| crystal | system | theory | net spin on all the C atoms [electrons] | net spin on all the Mg atoms [electrons] | net spin on all the P atoms [electrons] | net spin on all the Si atoms [electrons] |
|---|---|---|---|---|---|---|
| 4H-SiC | Mg-P pair (Mg_Si–P_Si), 4H polytype, charge +1, spin 1, on the quasi-cubic site of Si and the quasi-cubic site of Si, about C1 symmetry | HSE06 | 1.83 | 0.10 | 0.00 | 0.06 |